Simulation summary

Calculations on Hg2Al in P63mc, #186 with r²SCAN+rVV10 yield an atomic volume of 22 Å³ per atom. Calculations on ordered Ge0.5Sn0.5S0.75Se0.25 in R3m, #160 with DFT-r2SCAN (remark: doubtful: it relaxed to a cell whose proportions differ from the given one's by over 8%) yield an atomic volume of 24 Å³ per atom. Calculations on Cs2NaRhF6 in Fm-3m, #225 (+3% biaxial strain in the (001) plane) with PBEsol+DMFT yield a maximum long-time d-shell magnetic moment in the paramagnetic phase of 0.036 Bohr magnetons and a maximum short-time (τ = 0) d-shell moment of 0.789 Bohr magnetons. With DFT-PBEsol, we obtain for ordered Cu2CdSi0.5Ge0.5S4 in Pm, #6 a lowest ω_opt(Γ) (< 0 if imaginary) of 48.35 1/cm.